ZnCd2SeTe2 [Cmc21] by PBEsol → atomic volume 29.8 Å³ per atom
lead titanium oxide (PbTiO3) [P21/m], (100) in-plane biaxial strain of +1.5% by r²SCAN-L → ΔE vs. the undeformed cell 1.327 meV/atom, mean in-plane stress σ_∥ (positive = tensile) 1.302 GPa
AgLi2SO4F [P-42m] by HSE03+SOC → electron effective mass m* 0.55 m_0
ordered GaAs0.5Sb0.5 [R-3m], at the lattice parameters of Al2AsSb by PBEsol → density of states within about 0.2 eV of the Fermi energy 0.444 states/eV per atom, average band velocity magnitude at E_F 9.849 10⁵ m/s
GeC [P42/mnm] by LAK → total energy with respect to the R3m structure 82.44 meV/atom
Ga3PAsSb [C222] by mBJ → computed band-gap energy 1.12 eV
zirconium titanium carbide (Zr3TiC) [Pm-3m] by SevenNet-l3i5 (machine-learned potential) → formation enthalpy -0.27 eV atom⁻¹
niobium rhodium germanide (NbRhGe) [F-43m] by PBEsol → lowest ω_opt(Γ) (< 0 if imaginary) 202.9 cm⁻¹, birefringence n_∥ − n_⊥ relative to the optic axis 0.000
intermetallic Ta3AuZn2 [P4/mmm], at the lattice parameters of Ta3CuZn2 by SCAN → density of states within about 0.2 eV of the Fermi energy 0.430 states/eV per atom
AlBAs2 [P-4m2] by r2SCAN (remark: without LO-TO splitting) → maximum zone-center phonon frequency (no LO-TO splitting) 631 cm⁻¹
LiY2Ag [P4/mmm] by HSE06 → Debye temperature (elastic) 263.1 K
ordered W1.5Mo3.5Ta [Immm] by PET-OMAD-S (machine-learned potential) → formation enthalpy -0.09 eV atom⁻¹
ordered Cd0.5Mg0.5Se0.25Te0.75 [Pmm2] by TPSSh → computed band-gap energy 2.04 eV
ordered MnSe0.125Te0.875 [P3m1], at the lattice parameters of Zn8SeTe7 by r²SCAN+rVV10 → net spin moment 2.49 μB per atom
magnesium gallium nitride (Mg6Ga2N) [Fm-3m] by r2SCAN → ρ(300 K) 17.5 uOhm cm
CoN [F-43m], -3% uniaxial strain along [110] by PET-OMAD-S (machine-learned potential) → ΔE vs. the undeformed cell 2.831 meV/atom, longitudinal stress in uniaxial tension (+) or compression (−) -3.615 GPa